Calculated properties

| Crystal | Space group | System | Method | Remark | HSE06 migration barrier of interstitial Cu along the lowest-energy path [eV] |
|---|---|---|---|---|---|
| cubic pyrochlore Y2Ge2O7 | - | ion: Cu, by: interstitial, directions: 1 | a search for hops corrected in HSE06 (with a learned potential, which alone relaxed some or all structures) | - | 1.96 |
| RhAlO3 | No. 161 | ion: Cu, by: interstitial, directions: 1 | a search for hops corrected in HSE06 (with a learned potential, which alone relaxed some or all structures) | - | 2.26 |
| ScMoO3 | R-3 | ion: Cu, by: interstitial, directions: 1 | a search for hops corrected in HSE06 (with a learned potential, which alone relaxed some or all structures) | - | 1.37 |
| NbTaLi2O6 | No. 146 | - | a search for hops corrected in HSE06 (with a learned potential, which alone relaxed some or all structures) | - | 0.89 |
| Mg9Ni6Ga4O21 | P-1 | ion: Cu, by: interstitial, directions: 1 | HSE06 (on a learned potential's structures, which DFT didn't relax again where its forces were small, with any size correction from that potential's own relaxations, and in HSE06's lattice) | - | 5.03 |
| bixbyite-type Al2O3 | - | ion: Cu, by: interstitial, directions: 1 | a search for hops corrected in HSE06 (with a learned potential, which alone relaxed some or all structures) | - | 1.84 |
| HfBaNaSbO6 | No. 129 | - | HSE06 (on a learned potential's structures, which DFT didn't relax again where its forces were small, with any size correction from that potential's own relaxations, and in HSE06's lattice) | - | 1.42 |
| Ni6V2O9 | P-31c | ion: Cu, by: interstitial, directions: 1 | HSE06 (on a learned potential's structures, which DFT didn't relax again where its forces were small, with any size correction from that potential's own relaxations, and in HSE06's lattice) | - | 3.23 |
| CdGeO3 ilmenite | R-3 | ion: Cu, by: interstitial, directions: 1 | a search for hops corrected in HSE06 (with a learned potential, which alone relaxed some or all structures) | - | 1.58 |
| TlFeB2O6 | No. 148 | - | HSE06 (on a learned potential's structures, which DFT didn't relax again where its forces were small, with any size correction from that potential's own relaxations, and in HSE06's lattice) | - | 0.43 |
| Ru2Y2O7 | No. 227 | - | a search for hops corrected in HSE06 (with a learned potential, which alone relaxed some or all structures) | - | 2.16 |
| Mg2TaN3 | C2/m | ion: Cu, by: interstitial, directions: 1 | HSE06 (on a learned potential's structures, which DFT didn't relax again where its forces were small, with any size correction from that potential's own relaxations, and in HSE06's lattice) | - | 0.78 |
| NiSiO3 | R-3 | ion: Cu, by: interstitial, directions: 1 | a search for hops corrected in HSE06 (with a learned potential, which alone relaxed some or all structures) | - | 1.93 |
| Hf4CaO9 | No. 2 | ion: Cu, by: interstitial, directions: 1 | a search for hops corrected in HSE06 (with a learned potential, which alone relaxed some or all structures) | here with no correction for the supercell's size | 1.41 |
| CaTiV2O7 | Pnma | ion: Cu, by: interstitial, directions: 1 | a search for hops corrected in HSE06 (with a learned potential, which alone relaxed some or all structures) | here with no correction for the supercell's size | 0.67 |
| Sn2Sc2Mg2O9 | No. 165 | ion: Cu, by: interstitial, directions: 1 | a search for hops corrected in HSE06 (with a learned potential, which alone relaxed some or all structures) | - | 1.60 |
| Lu3Al5O12 | Ia-3d | ion: Cu, by: interstitial, directions: 1 | a search for hops corrected in HSE06 (with a learned potential, which alone relaxed some or all structures) | - | 0.52 |
| Ti3La4O12 | No. 147 | ion: Cu, by: interstitial, directions: 1 | a search for hops corrected in HSE06 (with a learned potential, which alone relaxed some or all structures) | - | 2.44 |
| Ti4Cr2Ba2O13 | No. 12 | - | HSE06 (on a learned potential's structures, which DFT didn't relax again where its forces were small, with any size correction from that potential's own relaxations, and in HSE06's lattice) | - | 0.61 |
| Co2O3 | R-3c | ion: Cu, by: interstitial, directions: 1 | a search for hops corrected in HSE06 (with a learned potential, which alone relaxed some or all structures) | - | 3.55 |
| Al2Ni9O12 | No. 12 | ion: Cu, by: interstitial, directions: 1 | a search for hops corrected in HSE06 (with a learned potential, which alone relaxed some or all structures) | - | 3.82 |
| Y3Si6N11 | P4bm | ion: Cu, by: interstitial, directions: 1 | HSE06 (on a learned potential's structures, which DFT didn't relax again where its forces were small, with any size correction from that potential's own relaxations, and in HSE06's lattice) | - | 3.13 |
| Sc6MgC2O6 | No. 225 | ion: Cu, by: interstitial, directions: 1 | a search for hops corrected in HSE06 (with a learned potential, which alone relaxed some or all structures) | - | 4.63 |
| wurtzite SiC | - | - | HSE06 (on a learned potential's structures, which DFT didn't relax again where its forces were small, with any size correction from that potential's own relaxations, and in HSE06's lattice) | - | 1.24 |
| V4CaO9 | No. 85 | - | HSE06 (on a learned potential's structures, which DFT didn't relax again where its forces were small, with any size correction from that potential's own relaxations, and in HSE06's lattice) | - | 0.68 |
| Pt3NiMgO8 | No. 166 | ion: Cu, by: interstitial, directions: 1 | a search for hops corrected in HSE06 (with a learned potential, which alone relaxed some or all structures) | - | 1.45 |
| Hf2LiO4F | No. 63 | ion: Cu, by: interstitial, directions: 1 | HSE06 (on a learned potential's structures, which DFT didn't relax again where its forces were small, with any size correction from that potential's own relaxations, and in HSE06's lattice) | - | 0.64 |
| HfGeO4 | I41/a | ion: Cu, by: interstitial, directions: 1 | a search for hops corrected in HSE06 (with a learned potential, which alone relaxed some or all structures) | - | 0.93 |
| AlSc3O6 | No. 148 | ion: Cu, by: interstitial, directions: 1 | HSE06 (on a learned potential's structures, which DFT didn't relax again where its forces were small, with any size correction from that potential's own relaxations, and in HSE06's lattice) | - | 1.38 |
| Os2Lu2O7 | No. 227 | ion: Cu, by: interstitial, directions: 1 | a search for hops corrected in HSE06 (with a learned potential, which alone relaxed some or all structures) | here with no correction for the supercell's size | 2.14 |
| Ca6HfO8 | Fmmm | - | HSE06 (on a learned potential's structures, which DFT didn't relax again where its forces were small, with any size correction from that potential's own relaxations, and in HSE06's lattice) | - | 4.85 |
| Cs2HfO3 | Cmce | - | HSE06 (on a learned potential's structures, which DFT didn't relax again where its forces were small, with any size correction from that potential's own relaxations, and in HSE06's lattice) | - | 1.29 |